With r²SCAN, we obtain for monoclinic Ca3Al2Ge3O12 in C2, No. 5 a bulk modulus of 119 GPa. With r2SCAN+rVV10, we obtain for KAcS2 in R-3m a binding energy of the indirect exciton with the ions' screening of 0.1644 eV, a binding energy of the lowest exciton with the ions' screening of 0.1644 eV, a radius of the lowest exciton with the ions' screening of 6.0 Å, a share by which the ions weaken the binding of the lowest exciton, be it direct or indirect of 46 % and a phonon energy under which nine tenths of the ions' screening lies of 34 meV. With r2SCAN+rVV10, we obtain for monoclinic Na4In3AlTe8 in Cc, No. 9 a formation energy of -0.73 eV per atom. With r²SCAN, we obtain for monoclinic CsNbO3 in P21/c, No. 14 a bulk modulus of 44 GPa. Calculations on orthorhombic Sn2OIF in Cccm, No. 66 with MS2 yield a volume of 22.2 Å³ per atom. With r²SCAN, we obtain for rhombohedral GaS in R3m, No. 160 a bulk modulus of 25 GPa. In the lab, GaS (P63/mmc) shows a bulk modulus of 37 GPa. Calculations on Pb2CdZn3W2O12 in I41/acd with r2SCAN+U yield a formation energy of -1.83 eV per atom. Calculations on hexagonal In7GaSe8 in P63mc, No. 186 with r²SCAN yield a formation energy of -0.68 eV per atom. With r2SCAN+rVV10, we obtain for monoclinic ZrNb2WO4(AsO4)4 in Pm, No. 6 a volume of 15.7 Å³ per atom. Calculations on BaSrMg2Zn2P4 in P21/m with HSE yield a theoretical least direct gap of 1.48 eV. Calculations on Al2AsP in P-4m2 with r2SCANh, of the electrons alone, at long wavelengths yield a birefringence of 0.004 and a refractive index of 2.735. Calculations on KGa5Te8 in P2 (temperature: 600, bands: hse06, doping: 19) with Boltzmann transport with scattering in proportion to the density of states (r2SCAN's bands fitted to HSE06's, with spin-orbit coupling) yield a Seebeck coefficient with 10¹⁹ electrons per cm³ at 600 K, with scattering in proportion to the density of states of -139 μV/K and a Seebeck coefficient with 10¹⁹ holes per cm³ at 600 K, with scattering in proportion to the density of states of 431 μV/K.